Formula, Space group, Case, Functional, Remark, ⁹¹Zr anisotropic hyperfine coupling constant b (A∥ = a + 2b) [MHz]
baddeleyite (zirconium(IV) oxide), -, "carbon-for-oxygen substitution, charge +1, spin 1/2, on the O site with 3 Zr at a mean 2.09 Å, about C1 symmetry, nucleus: Zr with 7 O at 2.04 to 2.31 Å, 3.22 Å from the atom with the most spin", PBEsol on HSE06 geometries, this charge is never the stable one; the isotropic part lacks core polarization, -1.85
ordered Hf₀.₅Zr₀.₅O₂, "Pc, No. 7", "complex of an aluminum-for-hafnium substitution and an oxygen monovacancy, polar orthorhombic phase, Hf and Zr in alternate (001) planes, charge 0, spin 1/2, on the O site with 2 Hf and 2 Zr at a mean 2.19 Å, about C1 symmetry, nucleus: Zr with 6 O at 2.03 to 2.26 Å, 3.52 Å from the atom with the most spin", DD-PBE0 on HSE06 geometries, "hardly checked against measurements for such a metal; the orbital term is left out, and may be large; the isotropic part lacks core polarization", -12.9